Calculated properties

rev-vdW-DF2 run on the reaction Ru(PF3)5* → Ru(PF3)4* + PF3* on Ru(0001) precovered with 1.9 PF3 per nm², 1.59 nm² cell (remark: the saddle is mainly another motion than the bond's breaking; further bonds break past the saddle) finished: Ru–P distance in the transition state, breaking bond = 2.32 Å, magnitude of the imaginary frequency at the transition state in the rigid-slab approximation = 52 cm-1, net atomic Bader charges summed over the adsorbate in the transition state = 0.02 e, ΔZPE‡ (forward) = 0.00 eV